Calculated properties

With rev-vdW-DF2, we obtain for the dissociation of adsorbed Si3H8 into adsorbed SiH3SiH2 and SiH3 on the Si-terminated NiSi2(111) surface precovered with 15.6 silicon atoms per nm² (1.15 nm² of surface per periodic cell) a stretched Si–Si distance of the dissociating bond in the transition state of 2.65 angstrom, an absolute value of the transition-state imaginary frequency, frozen slab of 285 cm⁻¹, a q_Bader(ads) at the TS of -0.10 e and a ΔZPE‡ (forward) of -0.04 eV.
Calculations on the reaction Si2H6* → 2 SiH3* on Ru/Si-terminated CsCl-type RuSi(110) precovered with 14.4 Si per nm² (0.97 nm² cell) with rev-vdW-DF2 (remark: the surface itself rearranges) yield a stretched Si–Si distance of the dissociating bond in the transition state of 2.62 angstrom, an absolute value of the transition-state imaginary frequency, frozen slab of 211 cm⁻¹, a q_Bader(ads) at the TS of -0.15 e and a ΔZPE‡ (forward) of -0.04 eV.